First-principles data

## gas-phase reaction Ru(tmm)(CO)2 + HOSiH2OSiH2OH → RuH(OSiH2OSiH2OH)(tmm)(CO)2, second reactant: a molecular model of a pair of neighbouring silanols; surface modeled: silica; tmm: trimethylenemethane
transition-state theory with Eckart tunneling on r2SCAN-D4//ωB97X-D3(BJ) results
remark: not checked against measurements; in ωB97M-V at 300 °C it's limited by the product's own Gibbs energy, so only an upper bound; the pair has a much lower bound form, so the molecule may stay on the site instead; the new group bends back onto the metal, which a surface may not allow; a proton relay through the neighboring OH wasn't searched, and can be far lower; a species has a lower, rearranged form; needs a change of spin, so may be far slower; a species is a high-lying triplet, not what would really form
log10 of the rate constant in cm³ molecule⁻¹ s⁻¹ (100 °C, singlet path, high-pressure limit): -25.9
log10 of the rate constant in cm³ molecule⁻¹ s⁻¹ (200 °C, singlet path, high-pressure limit): -23.6
log10 of the rate constant in cm³ molecule⁻¹ s⁻¹ (300 °C, singlet path, high-pressure limit): -22.1
log10 of the rate constant in cm³ molecule⁻¹ s⁻¹ (400 °C, singlet path, high-pressure limit): -21.1